First-principles data

- In3AlAs2Sb2 in Amm2: DFT-r2SCAN calculated gap between filled and empty levels 0.185 eV
- As5BGa2In2 in Cm, no. 8, point defect N_{As} (site 2 of 5), 1 in 15: DFT-PBEsol calculated gap between filled and empty levels 0.000 eV
- B5N3P2 in R3m, no. 160: DFT-PBEsol calculated gap between filled and empty levels 0.000 eV
- Ga5In2Sb7 in Cm, no. 8, point defect Si_{Sb} (site 3 of 7), 1 in 21: TM calculated gap between filled and empty levels 0.000 eV
- Pb4Se4SnTe in Cm, no. 8, point defect Pb_{Se}⁰ (site 2 of 4), 30-atom cell: DFT-HSE06 calculated gap between filled and empty levels 0.000 eV
- CdHg2Te3 in Pmm2, no. 25, point defect I_{Te} (site 2 of 4), 1 in 12: DFT (LDA) calculated gap between filled and empty levels 0.000 eV
- AtLaNiO6 in P312, no. 149: LC-ωPBE calculated gap between filled and empty levels 6.051 eV
- Bi2GaSbTe6, atomically thin sheet: HSEsol calculated gap between filled and empty levels 0.588 eV
- PdSe2 in Pbca, no. 61, point defect In_{Pd}, 1 in 8: DFT-HSE06 calculated gap between filled and empty levels 0.000 eV
- GeSi3 in P3m1, no. 156, point defect v_{Ge}⁰ (site 2 of 2), 32-atom cell: OFR2 calculated gap between filled and empty levels 0.000 eV
- pyrite-type PbO2 in Pa-3, Te substituting for Pb, 1 in 8: r²SCAN+rVV10 calculated gap between filled and empty levels 0.000 eV
- Al8As2P3Sb3 in Cm, no. 8, point defect S_{As} (site 1 of 2), 1 in 4: DFT-PBEsol calculated gap between filled and empty levels 0.000 eV